DFT results

| Formula | Space group | Case | Theory | Remark | Result |
|---|---|---|---|---|---|
| SiC | F-43m | Zr on Si's site at the intrinsic stacking fault on (111), charge 0, relative to its site in the bulk | r2SCAN (VASP) | not checked against measurements | site energy (0.3 Å from the fault's middle towards the cation face, in hexagonal stacking) -0.223 eV; site energy (2.2 Å from the fault's middle towards the anion face, in hexagonal stacking) -0.001 eV; site energy (2.8 Å from the fault's middle towards the cation face, in cubic stacking) -0.227 eV; site energy (4.7 Å from the fault's middle towards the anion face, in cubic stacking) 0.003 eV; site energy (12.3 Å from the fault's middle towards the anion face, in cubic stacking) 0.000 eV |
| gallium(III) arsenide (GaAs) | F-43m, No. 216 | Y_Ga at the (110) APB, after sliding sideways from the ideal structure, charge 0, relative to its site in the bulk | HSE06 on r2SCAN geometries (VASP) | not checked against measurements; the reference site may not be converged | site energy (0.9 Å from the fault's middle, beside 1 Ga and 3 As) 0.754 eV; site energy (3.0 Å from the fault's middle, beside 4 As) -0.175 eV |
| germanium (Ge) | P6_3/mmc, No. 194 | substitutional selenium atom occupying the germanium site at the (0001) stacking fault of type I3 (T2), charge 0, relative to its site in the bulk | PBEsol on rescaled r2SCAN geometries (VASP) | not checked against measurements | site energy (1.2 Å from the fault's middle, in hexagonal stacking) 0.094 eV; site energy (2.1 Å from the fault's middle, in cubic stacking) 0.047 eV |
| gallium(III) phosphide (GaP) | F-43m, No. 216 | Cd_Ga at the ISF on the (111) plane, charge -1, relative to its site in the bulk on the polar fault's lower-energy side | r2SCAN (VASP) | not checked against measurements; uncertain by about 0.005 eV from the potential step across the fault | site energy (0.4 Å from the fault's middle towards the cation face, in hexagonal stacking) -0.046 eV; site energy (2.8 Å from the fault's middle towards the anion face, in hexagonal stacking) -0.027 eV; site energy (3.6 Å from the fault's middle towards the cation face, in cubic stacking) -0.010 eV; site energy (5.9 Å from the fault's middle towards the anion face, in cubic stacking) 0.007 eV; site energy (9.9 Å from the fault's middle towards the cation face, in cubic stacking) -0.001 eV |
| aluminum (Al) | Fm-3m, No. 225 | substitutional Nb solute on the Al site at a coherent (111) twin boundary, relative to its site in the bulk | RPBE on rescaled r2SCAN geometries (VASP) | not checked against measurements; the reference site may not be converged | site energy (0.0 Å from the fault's middle, in hexagonal stacking) -0.054 eV; site energy (2.3 Å from the fault's middle, in cubic stacking) 0.152 eV |